First-principles data

tetragonal Pd<sub>4</sub>Te (P-42<sub>1</sub>c) | r²SCAN (remark: metallic, and in good metals electrons carry most of the heat) | bulk/shear modulus ratio 5.14 | speed of longitudinal sound waves 4.05 km/s | speed of sound (transverse waves) 1.59 km/s | Debye-averaged speed of sound 1.81 km/s | Debye temp. 208 K | κ<sub>min</sub> 0.61 W/m·K
tetragonal LaNi<sub>2</sub>Cu<sub>4</sub> (I4/mmm) | r²SCAN (remark: metallic, and in good metals electrons carry most of the heat) | bulk/shear modulus ratio 2.81 | speed of longitudinal sound waves 4.67 km/s | speed of sound (transverse waves) 2.29 km/s | Debye-averaged speed of sound 2.58 km/s | Debye temp. 318 K | κ<sub>min</sub> 0.88 W/m·K
anti-K2NiF4-type Ba<sub>4</sub>Bi<sub>2</sub>O | r2SCAN+rVV10 | bulk/shear modulus ratio 1.68 | speed of longitudinal sound waves 3.25 km/s | speed of sound (transverse waves) 1.87 km/s | Debye-averaged speed of sound 2.08 km/s | Debye temp. 186 K | κ<sub>min</sub> 0.35 W/m·K
triclinic Mn<sub>3</sub>Fe<sub>2</sub>W(PO<sub>4</sub>)<sub>6</sub> (P1) | r2SCAN+U | bulk/shear modulus ratio 2.81 | speed of longitudinal sound waves 6.16 km/s | speed of sound (transverse waves) 3.03 km/s | Debye-averaged speed of sound 3.40 km/s | Debye temp. 436 K | κ<sub>min</sub> 1.3 W/m·K
monoclinic RhS<sub>4</sub> (P2<sub>1</sub>/c) | r2SCAN+rVV10 (remark: metallic, and in good metals electrons carry most of the heat) | bulk/shear modulus ratio 2.35 | speed of longitudinal sound waves 3.91 km/s | speed of sound (transverse waves) 2.04 km/s | Debye-averaged speed of sound 2.28 km/s | Debye temp. 254 K | κ<sub>min</sub> 0.62 W/m·K
BiSc4N3 (P63/mmc) | r²SCAN (remark: metallic, and in good metals electrons carry most of the heat) | bulk/shear modulus ratio 1.61 | speed of longitudinal sound waves 6.48 km/s | speed of sound (transverse waves) 3.77 km/s | Debye-averaged speed of sound 4.19 km/s | Debye temp. 512 K | κ<sub>min</sub> 1.3 W/m·K
tetragonal TaRuPd<sub>2</sub> (P4/mmm) | r²SCAN (remark: metallic, and in good metals electrons carry most of the heat) | bulk/shear modulus ratio 2.08 | speed of longitudinal sound waves 5.49 km/s | speed of sound (transverse waves) 2.97 km/s | Debye-averaged speed of sound 3.32 km/s | Debye temp. 401 K | κ<sub>min</sub> 1.1 W/m·K
tetragonal Sc<sub>2</sub>Zr<sub>2</sub>BiSb (I4mm) | r²SCAN (remark: metallic, and in good metals electrons carry most of the heat) | bulk/shear modulus ratio 2.16 | speed of longitudinal sound waves 4.35 km/s | speed of sound (transverse waves) 2.33 km/s | Debye-averaged speed of sound 2.60 km/s | Debye temp. 270 K | κ<sub>min</sub> 0.61 W/m·K
orthorhombic NbNiRuPt (Pmmm) | r²SCAN (remark: metallic, and in good metals electrons carry most of the heat) | bulk/shear modulus ratio 1.93 | speed of longitudinal sound waves 5.79 km/s | speed of sound (transverse waves) 3.20 km/s | Debye-averaged speed of sound 3.57 km/s | Debye temp. 440 K | κ<sub>min</sub> 1.2 W/m·K
trigonal SrAgGaF<sub>6</sub> (P-31c) | r²SCAN | bulk/shear modulus ratio 3.03 | speed of longitudinal sound waves 3.81 km/s | speed of sound (transverse waves) 1.82 km/s | Debye-averaged speed of sound 2.05 km/s | Debye temp. 250 K | κ<sub>min</sub> 0.70 W/m·K
Ca4ScS5 (I4/mmm) | r²SCAN (remark: metallic, and in good metals electrons carry most of the heat) | bulk/shear modulus ratio 1.42 | speed of longitudinal sound waves 6.86 km/s | speed of sound (transverse waves) 4.14 km/s | Debye-averaged speed of sound 4.57 km/s | Debye temp. 487 K | κ<sub>min</sub> 1.1 W/m·K
monoclinic TiTa<sub>6</sub>C<sub>3</sub>S<sub>6</sub> (C2/m) | r²SCAN (remark: metallic, and in good metals electrons carry most of the heat) | bulk/shear modulus ratio 1.37 | speed of longitudinal sound waves 5.15 km/s | speed of sound (transverse waves) 3.13 km/s | Debye-averaged speed of sound 3.46 km/s | Debye temp. 412 K | κ<sub>min</sub> 1.0 W/m·K